Calculated properties

[transition-state theory on rev-vdW-DF2//r2SCAN+rVV10] hydroxylated α-Al2O3(0001), with 15.3 bridging OH per nm², reaction (O)2AlCl* + H2O → (O)2Al(OH)* + HCl (co-reactant's ligand exchange; following O-H* + AlCl3 → O-AlCl2* + HCl and then O-H* + O-AlCl2* → (O)2AlCl* + HCl; the grafted Al is bonded to two O and one OH of the surface), 1.37 nm² cell (remark: r2SCAN+rVV10 missed its lab check on barriers; the products lie above the transition state; the saddle may be that of another motion): log k (base 10, s⁻¹) referenced to the adsorbed state, T = 300 °C = 8.5, log k (base 10, s⁻¹) referenced to the adsorbed state, T = 400 °C = 9.0
[r2SCAN on r2SCAN+rVV10 geometries] Ir(111), with a quarter layer of O in fcc hollows (2×2), Cl atom (bonded to Si, and to Ir of the surface; one of 2 alike) of intact adsorbed SiHCl3, coverage 0.98 per nm² (remark: partly dissociated, with a bond stretched by over 18%; at best metastable, as a reacted form is lower): ground-state Bader charge of Cl = -0.51 e, Bader atomic charge q(Cl) in the core-hole final state, hole charge counted = 0.00 e, Bader electron gain ΔN of the adsorbate in response to core ionization (overestimates the transferred charge) = 0.60